Computed values

Q: What does DFT (r2SCAN) give for Cu1 N2 Ti4(011) surface [Cmcm]?
A: The surface energy is 2.33 J/m².

Task: estimate the DFT (r2SCAN) result for Na1 Nb1 O8 P2 [P21/c].
Answer: density 2.91 g/cm³, energy above competing phases 26 meV/atom and cohesive energy 5.63 eV/atom

Q: What does Boltzmann equation in the hybrid HSE06, with In's mass set to 175 give for ZnInGaO4 (indium gallium zinc oxide) [R3m] (temperature: 300, grain: 20, mass of: In, mass: 175.0)?
A: The share of the lattice thermal conductivity that is tunnelling between modes at 300 K by the Boltzmann equation in HSE06, with one element's mass changed is 1.29 %, the share of the heat-carrying phonons' scattering that is by four-phonon collisions at 300 K by the Boltzmann equation in HSE06, with one element's mass changed is 5.3 %, the free path beyond which half of the heat is carried at 300 K by the Boltzmann equation in HSE06, with one element's mass changed is 125.1 nm, the lattice thermal conductivity along a at 300 K by the Boltzmann equation in HSE06, with one element's mass changed is 22.38 W/(m K), the lattice thermal conductivity along b at 300 K by the Boltzmann equation in HSE06, with one element's mass changed is 22.38 W/(m K) and the lattice thermal conductivity along c at 300 K by the Boltzmann equation in HSE06, with one element's mass changed is 16.62 W/(m K).

Task: estimate the hybrid DFT (HSE06) result for Ni1 P4 Si3 [I-42m].
Answer: theoretical least direct gap 1.00 eV

Q: What does hybrid DFT (HSE06) give for La1 Mg1 O6 Sr1 Ta1 [P21]?
A: The theoretical band gap is 5.88 eV.

Task: estimate the Boltzmann equation in r2SCAN+rVV10 result for Sn3 Te4 [R-3m].
Answer: share of the lattice thermal conductivity that is tunnelling between modes at 300 K by the Boltzmann equation in r2SCAN 5.00 % and mean width of the phonons, as a share of their frequency, at 300 K by the Boltzmann equation in r2SCAN 1.90 %

Q: What does DD-r2SCANH with spin-orbit coupling give for Zn3O(SO4)2 (zinc oxysulfate) [P21/m]?
A: The excess of the least direct gap over the band gap by DD-r2SCANH is 0.00 eV.

Q: What does DFT-PBEsol give for La4 Sb1 Te7 [P-4m2]?
A: The shear modulus is 31 GPa and the Young's modulus is 79 GPa.